Simulation summary

Compound, Case, Theory, Remark, Result
amorphous In-Ga oxide (In:Ga = 2:1), "In atom (neighbours O at 2.13, 2.16, 2.19 and 2.20 Å; H at 1.83 Å; nearest metal Ga at 3.04 Å; 1.82 Å from the defect) at an O vacancy holding one H (charge -1; as H on metal; the missing O was bonded to 4 In; nearest metals In at 2.0 Å, In at 2.2 Å, In at 2.4 Å, In at 2.6 Å and Ga at 3.4 Å)", DFT-r2SCAN, "such values missed their lab check, which had only other elements; a learned potential made the glass; it may ionize in a larger cell; metals trap two of the electrons, and in HSE06 such forms are almost never as stable as charge +1; includes a lasting rearrangement of the glass", ¹¹⁵In quadrupolar coupling constant C_Q -183 MHz; η (EFG) 0.87
amorphous In-Ga-Zn oxide (In:Ga:Zn = 2:3:1), "In atom (bonded to 5 O at 2.07 to 2.19 Å), defect-free, quenched sample 8", LAK on r2SCAN geometries, "such values missed their lab check, which had only other elements; a learned potential made the glass", ¹¹⁵In quadrupolar coupling constant C_Q 181 MHz